Calculated properties

According to PBE0-D3(BJ)//ωB97X-D3(BJ), gas-phase WCl<sub>3</sub> fragmenting into WCl<sub>2</sub> and atomic chlorine (remark: not checked against measurements; a ground state's spin is unsure) has a bond dissociation energy at 0 K of 4.44 eV.
At the r2SCAN-D4//ωB97X-D3(BJ) level, the gas-phase dissociation InMe2(GeH3) → InMe(GeH3) + CH3 (remark: not checked against measurements) shows a bond dissociation energy at 0 K of 2.39 eV.
According to PBE0-D3(BJ)//ωB97X-D3(BJ), gas-phase InOI fragmenting into InI and atomic oxygen (remark: not checked against measurements) has a bond dissociation energy at 0 K of 2.21 eV.
According to PBE0-D3(BJ)//ωB97X-D3(BJ), the gas-phase dissociation SnH2(iPr) → SnH2 + iPr (remark: not checked against measurements) has a bond dissociation energy at 0 K of 1.39 eV.
According to B2GP-PLYP-D3(BJ)//ωB97X-D3(BJ), the gas-phase dissociation SiH2(CO) → SiH(CO) + H (remark: not checked against measurements) has a bond dissociation energy at 0 K of 2.91 eV.
According to ωB97M-V//ωB97X-D3(BJ), the gas-phase dissociation Co(acac)2 → Co(acac) + acac (acac: acetylacetonato) (remark: not checked against measurements) has a bond dissociation energy at 0 K of 4.55 eV.
According to ωB97M-V//ωB97X-D3(BJ), the gas-phase dissociation InCl(OMe) → In(OMe) + Cl (remark: not checked against measurements) has a bond dissociation energy at 0 K of 2.01 eV.
At the B2GP-PLYP-D3(BJ)//ωB97X-D3(BJ) level, the gas-phase dissociation Ti(NMe2)2(OH)2 → Ti(NMe2)2(OH) + OH (remark: not checked against measurements) shows a bond dissociation energy at 0 K of 4.94 eV.
According to PBE0-D3(BJ)//ωB97X-D3(BJ), the gas-phase dissociation Ru(allyl)2(CO) → Ru(allyl)(CO) + allyl (remark: not checked against measurements) has a bond dissociation energy at 0 K of 2.78 eV.
According to ωB97M-V//ωB97X-D3(BJ), the gas-phase dissociation VO2(OH) → VO2 + OH (remark: not checked against measurements; unsure, as CCSD(T) disagrees) has a bond dissociation energy at 0 K of 4.46 eV.
At the r2SCAN-D4//ωB97X-D3(BJ) level, gas-phase CF<sub>3</sub>CHF fragmenting into C<sub>2</sub>HF<sub>3</sub> and atomic fluorine (parent molecule: 1,2,2,2-tetrafluoroethyl radical) (remark: not checked against measurements) shows a bond dissociation energy at 0 K of 3.11 eV.
According to r2SCAN-D4//ωB97X-D3(BJ), the gas-phase dissociation Mo(NtBu)2Me2 → Mo(NtBu)Me2 + NtBu (remark: not checked against measurements; the double hybrid and the other functionals disagree) has a bond dissociation energy at 0 K of 5.08 eV.
At the B2GP-PLYP-D3(BJ)//ωB97X-D3(BJ) level, the gas-phase dissociation CuCl(C2Me2) → Cu(C2Me2) + Cl (C2Me2: 2-butyne) (remark: not checked against measurements) shows a bond dissociation energy at 0 K of 5.09 eV.
According to r2SCAN-D4//ωB97X-D3(BJ), the gas-phase dissociation V(NEtMe)3 → V(NEtMe)2 + NEtMe (remark: not checked against measurements) has a bond dissociation energy at 0 K of 3.13 eV.
According to CCSD(T)//ωB97X-D3(BJ), gas-phase AlHFCl fragmenting into AlHCl and atomic fluorine (remark: not checked against measurements) has a bond dissociation energy at 0 K of 6.78 eV.
At the B2GP-PLYP-D3(BJ)//ωB97X-D3(BJ) level, the gas-phase dissociation Mg(NMe2)(OH) → Mg(NMe2) + OH (remark: not checked against measurements) shows a bond dissociation energy at 0 K of 4.63 eV.